Computed values

Task: estimate the r2SCAN+U result for CaMgCoF6 in P-31c (remark: without LO-TO splitting).
Answer: highest zone-center phonon 525 cm⁻¹

Q: What does r²SCAN give for BaPtTeO6 in P312 (remark: without LO-TO splitting)?
A: The highest zone-center phonon is 668 cm⁻¹.

Q: What does r²SCAN give for TaTiC₂ in P4/mmm (remark: without LO-TO splitting)?
A: The highest zone-center phonon is 632 cm⁻¹.

Q: What does r2SCAN+rVV10 give for AgNO₂ in Imm2 (remark: without LO-TO splitting)?
A: The highest zone-center phonon is 1317 cm⁻¹.

Task: estimate the r²SCAN result for TeSe2O6 in P21/c (remark: has imaginary modes; without LO-TO splitting).
Answer: highest zone-center phonon 819 cm⁻¹

Q: What does r²SCAN give for Cs2ZrMo3O12 in C2/c (remark: without LO-TO splitting)?
A: The highest zone-center phonon is 972 cm⁻¹.

Q: What does r2SCAN+rVV10 give for GaInBa₂Se₅ in Cmc2₁ (remark: without LO-TO splitting)?
A: The highest zone-center phonon is 281 cm⁻¹.

Task: estimate the r2SCAN+U+rVV10 result for In₂Mn₃F₈ in C2/m (remark: without LO-TO splitting).
Answer: highest zone-center phonon 398 cm⁻¹

Task: estimate the r²SCAN result for Li2ZnSnS4 in Pc (remark: without LO-TO splitting).
Answer: highest zone-center phonon 390 cm⁻¹

Q: What does r²SCAN give for Hf₆O in R-3 (remark: without LO-TO splitting)?
A: The highest zone-center phonon is 423 cm⁻¹.

Q: What does r2SCAN+U give for Sr4V3O10 in Immm (remark: has imaginary modes; without LO-TO splitting)?
A: The highest zone-center phonon is 622 cm⁻¹.

Q: What does r²SCAN give for Sn₄P₃ in R-3m (remark: without LO-TO splitting)?
A: The highest zone-center phonon is 249 cm⁻¹.

Q: What does r²SCAN give for Tl₃LiF₆ in Fm-3m (remark: without LO-TO splitting)?
A: The highest zone-center phonon is 468 cm⁻¹.

Task: estimate the r²SCAN result for CuEuP in P6₃/mmc (remark: without LO-TO splitting).
Answer: highest zone-center phonon 294 cm⁻¹

Q: What does r²SCAN give for AgMgScF6 in P-31c (remark: without LO-TO splitting)?
A: The highest zone-center phonon is 577 cm⁻¹.

Task: estimate the r²SCAN result for Cs2MgH4 in Pnma (remark: without LO-TO splitting).
Answer: highest zone-center phonon 1349 cm⁻¹

Task: estimate the r²SCAN result for polar Dion–Jacobson phase Nb₂NdCsO₇ (remark: without LO-TO splitting).
Answer: highest zone-center phonon 942 cm⁻¹

Q: What does r2SCAN+rVV10 give for ZnCd₂Hg₂Te₅ in I-4m2 (remark: without LO-TO splitting)?
A: The highest zone-center phonon is 175 cm⁻¹.

Q: What does r²SCAN give for RhSr₂O₄ in I4₁/acd (remark: without LO-TO splitting)?
A: The highest zone-center phonon is 659 cm⁻¹.

Task: estimate the r2SCAN+U result for Al₉CrO₁₈B₂ in P1 (remark: without LO-TO splitting).
Answer: highest zone-center phonon 1401 cm⁻¹

Task: estimate the r²SCAN result for Hg₂NaO₂I in P6₂22 (remark: without LO-TO splitting).
Answer: highest zone-center phonon 593 cm⁻¹

Q: What does r²SCAN give for BiLa₂O₅ in C2 (remark: without LO-TO splitting)?
A: The highest zone-center phonon is 588 cm⁻¹.

Task: estimate the r2SCAN+rVV10 result for CaRe₃(OH)₃S₄·3H₂O in P-3 (remark: without LO-TO splitting).
Answer: highest zone-center phonon 3652 cm⁻¹

Task: estimate the r²SCAN result for Pt₃Ni in P4/mmm (remark: without LO-TO splitting).
Answer: highest zone-center phonon 244 cm⁻¹